First-principles data

an O vacancy in amorphous InGaZnO4, mean over sites by HSE06 (relaxed in HSE06) (remark: a learned potential made the glass; probably too shallow; leaves out levels buried in the valence band, so may be too shallow; some of its traps are shallow in r2SCAN, and may ionise in a larger cell) => filled Kohn-Sham defect level relative to the conduction band minimum (charge 0) -1.36 eV